Calculated properties

formula & symmetry & system & theory & remark & result \\
\hline
F5 K1 Li1 Pd1 & C2/c, monoclinic & - & r2SCAN meta-GGA & - & shortest Li–F distance 1.90 Å; shortest Pd–F distance 1.96 Å; shortest K–F distance 2.58 Å \\
Al2 Cu2 Y1 & I4/mmm, tetragonal & - & r2SCAN meta-GGA & metallic, and in good metals electrons carry most of the heat & bulk modulus divided by modulus of rigidity 2.07; speed of sound (longitudinal) 5.68 km s⁻¹; shear wave velocity 3.08 km s⁻¹; Debye-averaged speed of sound 3.43 km s⁻¹; θD 397 K; amorphous limit of the lattice thermal conductivity 0.99 W/(m K) \\
Mg2Ru3Ga5 & C2/c & - & r2SCAN meta-GGA & - & Ru 4d orbital occupancy per atom 7.6; centre of gravity of the occupied Ru 4d states with respect to the Fermi energy -2.23 eV; Ga 4s orbital occupancy per atom 1.1; centre of gravity of the occupied Ga 4s states with respect to the Fermi energy -6.92 eV; Ga 4p orbital occupancy per atom 2.2; centre of gravity of the occupied Ga 4p states with respect to the Fermi energy -3.84 eV \\
Fe1 Ir6 Ru2 & C2/m, monoclinic & Ru-99 Mossbauer data & r2SCAN meta-GGA & - & Ru IS vs. Ru metal -0.14 mm/s; Mössbauer quadrupole coupling of ruthenium 0.12 mm/s; Vzz at the Ru nucleus 1.58 ×10²¹ V/m²; Ru-site field-gradient asymmetry parameter 0.96 \\
CaIn3Bi4 & C2/m & - & r²SCAN+rVV10 & - & unscreened free-electron (Drude) plasma energy 5.77 eV; smallest principal value of unscreened ħω_p 4.21 eV; lowest plasmon excitation energy 11.96 eV; −Re(ε)/Im(ε) at a wavelength of 633 nm 0.58; solar absorptivity of the opaque material 25 %; light transmittance τv of a 10 nm layer 14 % \\
V4OF11 & P1 & - & r²SCAN+U & - & Vzz at the O nucleus -0.63 ×10²¹ V/m²; O-site field-gradient asymmetry parameter 0.46; magnitude of e²qQ/h at the O site 0.391 MHz; highest O NQR frequency 0.113 MHz \\
Gd1 Mn2 O5 Ra1 & P4/mmm, tetragonal & - & r²SCAN+U & - & unscreened free-electron (Drude) plasma energy 2.62 eV; smallest principal value of unscreened ħω_p 0.02 eV; lowest plasmon excitation energy 1.45 eV; interband absorption edge 3.08 eV; width of the transparent region above the plasmon frequency 1.63 eV; solar absorptivity of the opaque material 74 % \\
Ag4 Au2 In1 & C2/m, monoclinic & - & r2SCAN meta-GGA & - & volume 19.4 Å3/atom \\
Co3 Ge1 Mn2 & P3̄m1, trigonal & - & r2SCAN meta-GGA & - & plasma energy ħω_p 2.91 eV; RMS Fermi velocity 2.90 ×10⁵ m/s; ρ0λ product 19.2 ×10⁻¹⁶ Ω m²; lowest free-carrier plasma energy 2.83 eV; Drude plasma energy (maximum over directions) 3.07 eV; resistivity scaling figure of merit ρλ for the best axis 17.8 ×10⁻¹⁶ Ω m² \\
WC-type niobium nitride & - & - & r2SCAN meta-GGA & - & ε1 at 633 nm 19; absorptive part ε2 of the complex permittivity for 633 nm light 11 \\
Ca2 Fe1 Rh2 & Immm, orthorhombic & - & r2SCAN meta-GGA & - & volume 19.9 Å3/atom \\
Ba1 I4 Sn1 & C2/m, monoclinic & - & HSE06 hybrid DFT & - & calculated smallest valence-to-conduction band separation at the same k-point 3.00 eV; calculated Eg (with SOC) 2.61 eV; calculated min. direct gap (incl. SOC) 2.83 eV \\
Co1 Pd2 Pt6 & P6̄m2, hexagonal & - & r²SCAN + SOC & - & magnetocrystalline anisotropy K 3.42 MJ/m³; magneto-crystalline anisotropy energy E_MCA 2.9 meV per magnetic atom \\
ScHfGe4 & Amm2 & - & r2SCAN meta-GGA & - & imaginary dielectric function ε2 (interband only) at 3 eV 19; imaginary dielectric function ε2 (interband only) at 5 eV 13 \\
As2 Cu1 K2 Rb3 & R3̄m, rhombohedral & - & r²SCAN+rVV10 & - & ΔE(VB1–VB2) 0.00 eV \\
Na2VO(SO4)2 & P212121 & - & r²SCAN+U shifted to the HSE06 gap & - & RI (long-wavelength limit) 1.63; optical dielectric constant 2.67; refractive index at 589 nm 1.65; long-wavelength refractive-index anisotropy 0.081; birefringence at a wavelength of 589 nm 0.089; Abbe number 47 \\
Gd1 In1 Pd1 Pt1 & P6₃mc, hexagonal & - & r2SCAN meta-GGA & - & magnetisation μ0M 1.03 T; spin polarisation P(EF) 7 % \\
Li2 Sr1 Te4 U1 & P2/m, monoclinic & - & r²SCAN+rVV10 & - & energy above the convex hull 69 meV atom⁻¹; cohesive energy per atom 3.92 eV atom⁻¹; density 5.78 g/cm^3; spin-orbit-corrected formation energy per atom -1.270 eV atom⁻¹ \\
Ca4Ga3Si & Pmm2 & - & r2SCAN meta-GGA & - & imaginary dielectric function ε2 (interband only) at 0.5 eV 16; imaginary dielectric function ε2 (interband only) at 0.75 eV 11; imaginary dielectric function ε2 (interband only) at 1 eV 13; imaginary dielectric function ε2 (interband only) at 1.25 eV 15; imaginary dielectric function ε2 (interband only) at 1.5 eV 17; imaginary dielectric function ε2 (interband only) at 2 eV 18 \\
C₉H₁₃NO₆ & P2₁, monoclinic & - & r²SCAN+rVV10 & - & ΔE(VB1–VB2) 0.00 eV \\
MgZnSe2 & Pnma & - & r²SCAN+rVV10 & - & b-axis hole mass mh,b 0.35 m0; mh* (∥ a) 2.0 m0; m*h,∥c 7.2 m0 \\
Cu3 La3 Pt1 & Imm2, orthorhombic & - & r2SCAN meta-GGA & - & ε1 at 633 nm -5.4; absorptive part ε2 of the complex permittivity for 633 nm light 12 \\
F1 O2 Sb1 & C2/c, monoclinic & - & r2SCAN meta-GGA & - & effective electron mass at 9° to the c direction 0.42 m0; electron mass in a direction 9° away from the perpendicular to the b–c plane 0.61 m0; electron effective mass along [010] 0.62 m0 \\
Ca1 Co4 P2 & P4₂/mnm, tetragonal & - & r2SCAN meta-GGA & - & volume-specific absorption cross-section σ_abs/V of a small sphere in H₂O (400–700 nm) 17 μm²/μm³; volume-specific absorption cross-section σ_abs/V of a small sphere in H₂O (700–1350 nm) 4.2 μm²/μm³ \\
Ca1 Rh1 Si2 & Pnma, orthorhombic & - & r2SCAN meta-GGA & - & imaginary dielectric function ε2 (interband only) at 3 eV 7.8; imaginary dielectric function ε2 (interband only) at 5 eV 7.1 \\
Ag3 F6 I2 Os1 & C2/m, monoclinic & - & r2SCAN meta-GGA & - & absolute local spin moment on Os including SOC 1.35 μ_B \\
Ga5 Mg5 Zn2 & C2/m, monoclinic & - & r2SCAN meta-GGA & - & unscreened free-electron (Drude) plasma energy 6.65 eV; smallest principal value of unscreened ħω_p 6.46 eV; lowest plasmon excitation energy 13.09 eV; −Re(ε)/Im(ε) at a wavelength of 633 nm 0.66; solar absorptivity of the opaque material 21 %; light transmittance τv of a 10 nm layer 12 % \\
As1 Co1 Th1 & P3̄m1, trigonal & - & r2SCAN meta-GGA & - & shortest Co–As distance 2.36 Å; shortest Th–Co distance 3.03 Å; shortest Th–As distance 3.06 Å \\
Ca1 In2 Pt1 & Cmcm, orthorhombic & - & r2SCAN meta-GGA & - & ε1 at 633 nm -2.6; absorptive part ε2 of the complex permittivity for 633 nm light 16 \\
Ba4Cu3Ge20 & Pm-3n & - & r2SCAN meta-GGA & - & elastic shear modulus 32.9 GPa; Young modulus 84.4 GPa; Poisson's ratio 0.28; density 5.97 g/cm^3; bulk modulus B 64.9 GPa; AU 0.23 \\
Ag1 S1 Sc2 & Cmcm, orthorhombic & - & r2SCAN meta-GGA & - & Sc 3d orbital occupancy per atom 1.9; centre of gravity of the occupied Sc 3d states with respect to the Fermi energy -2.48 eV; Ag 4d orbital occupancy per atom 9.7; centre of gravity of the occupied Ag 4d states with respect to the Fermi energy -5.64 eV; S 3p orbital occupancy per atom 4.8; centre of gravity of the occupied S 3p states with respect to the Fermi energy -5.38 eV \\
Ir1 Zn4 Zr5 & P4/mmm, tetragonal & - & r2SCAN meta-GGA & - & shortest Zr–Ir distance 2.84 Å; shortest Zr–Zn distance 2.87 Å \\